Tb2CuGe6 in #38 by r2SCAN => Cu-site Vzz -1.07 ×10²¹ V/m², Cu quadrupolar asymmetry parameter ηQ 0.28, Cu quadrupolar coupling magnitude 5.69 MHz, highest nuclear quadrupole resonance frequency of copper 2.88 MHz
In9SnTe6 in I4/m by r²SCAN+rVV10 => enthalpy of formation -0.24 eV/atom
LaY3Se4 in #194 by r²SCAN+rVV10 => real relative permittivity (n² − k²) at 633 nm -4.7, imaginary permittivity ε″ at 633 nm 2.8
Ba5Pt2In in #71 by r2SCAN => worst-axis resistivity scaling figure of merit ρ0 × λ 34.6 ×10⁻¹⁶ Ω m²
CuCo4AlSe8 in #216 by r2SCAN => Cu-site Vzz 0.00 ×10²¹ V/m², Co-site Vzz -2.82 ×10²¹ V/m², Co quadrupolar asymmetry parameter ηQ 0.00, Co quadrupolar coupling magnitude 28.7 MHz, highest nuclear quadrupole resonance frequency of cobalt 6.14 MHz, Al-site Vzz 0.00 ×10²¹ V/m²
K2InAsCl6 in #146 by r²SCAN+rVV10 => distance between the nearest arsenic and chlorine atoms 2.46 Å, distance between the nearest indium and chlorine atoms 2.88 Å, distance between the nearest potassium and chlorine atoms 3.12 Å
huntite-type thulium aluminum borate by r2SCAN => energy separation between the two highest valence bands 0.00 eV
LiV4OF11 in P1 by r²SCAN+U shifted to the HSE06 gap => 589 nm refractive index along an indicatrix axis inclined at 45° to a 1.64, refractive index at 589 nm for light polarized nearly perpendicular to the ab plane 2.14, RI at 589 nm (vibration direction 45° from b) 2.27
SrLaCu2 in #160 by r²SCAN+rVV10 => volume 29.0 Å3/atom
AgCuF3 in #14 by r²SCAN+U => mean atoms-in-molecules (AIM) charge on Ag 0.79 e, mean atoms-in-molecules (AIM) charge on Cu 1.43 e, mean atoms-in-molecules (AIM) charge on F -0.74 e
glaserite-type K3ErV2O8 in #164 by r2SCAN => energy separation between the two highest valence bands 0.00 eV
Ca2PtCuAl4 in Amm2 by r2SCAN (remark: metallic, and in good metals electrons carry most of the heat) => Pugh ratio (K/G) 1.38, longitudinal sound velocity vL 5.13 km/s, transverse wave speed cT 3.12 km/s, Debye sound velocity vD 3.44 km/s, Debye characteristic temperature 381 K, minimal lattice thermal conductivity (k_min) 0.87 W m⁻¹ K⁻¹
C5H8ClN3 in #12 by r²SCAN+rVV10 => hole effective mass at 3 degrees from the crystallographic a direction 6.4 mₑ, b-axis hole effective mass 8.3 mₑ, effective mass of holes at 3° to the ab-plane normal 20 mₑ
Ti9O2N4 in #165 by r2SCAN => mean atoms-in-molecules (AIM) charge on Ti 1.18 e, mean atoms-in-molecules (AIM) charge on O -1.48 e, mean atoms-in-molecules (AIM) charge on N -1.92 e
Cs2Rb2CdP2 in #166 by r²SCAN+rVV10 => in-plane electron effective mass m*ab 0.33 mₑ, c-axis electron effective mass 0.24 mₑ
Hf2Al in #194 by r2SCAN => worst-axis resistivity scaling figure of merit ρ0 × λ 14.6 ×10⁻¹⁶ Ω m²
PbCl2-type barium bromide chloride by r²SCAN+rVV10 shifted to the HSE06 gap => n∞ 1.84, electronic dielectric constant 3.38, n(589 nm) 1.87, long-wavelength Δn 0.007, birefringence at a wavelength of 589 nm 0.008, Abbe number 39
Mn3Cr3Sn2O16 in Cm by r²SCAN+U => occupation n_5p per Sn atom 0.8, DOS-weighted average of E − E_VBM over occupied Sn 5p states -5.03 eV, occupation n_2p per O atom 4.9, DOS-weighted average of E − E_VBM over occupied O 2p states -3.42 eV
Ti2Co2RhIrSi2 in #115 by r2SCAN => mean atoms-in-molecules (AIM) charge on Ti 1.46 e, mean atoms-in-molecules (AIM) charge on Co -0.11 e, mean atoms-in-molecules (AIM) charge on Rh -1.26 e, mean atoms-in-molecules (AIM) charge on Ir -1.74 e, mean atoms-in-molecules (AIM) charge on Si 0.16 e
CsCuCl6 in P-1 by r²SCAN+rVV10 => effective mass of electrons along the crystallographic b axis 2.1 mₑ, electron effective mass along an axis tilted 7 degrees from [10−1] 18 mₑ
Pt6AgAuB2 in #191 by r2SCAN => occupation n_2p per B atom 2.5, B 2p-band center vs. EF (occupied states) -5.73 eV
C13H19NO2 in #9 by r²SCAN+rVV10 => occupation n_2p per C atom 2.9, DOS-weighted average of E − E_VBM over occupied C 2p states -4.85 eV, occupation n_1s per H atom 0.7, DOS-weighted average of E − E_VBM over occupied H 1s states -5.39 eV, occupation n_2p per O atom 4.7, DOS-weighted average of E − E_VBM over occupied O 2p states -4.25 eV
Ru3PtGa4 in Pmmm by r2SCAN => enthalpy of formation -0.45 eV/atom
La2B3C2 in #10 by r2SCAN (remark: metallic, and in good metals electrons carry most of the heat) => Pugh ratio (K/G) 2.24, longitudinal sound velocity vL 5.12 km/s, transverse wave speed cT 2.71 km/s, Debye sound velocity vD 3.03 km/s, Debye characteristic temperature 366 K, minimal lattice thermal conductivity (k_min) 0.97 W m⁻¹ K⁻¹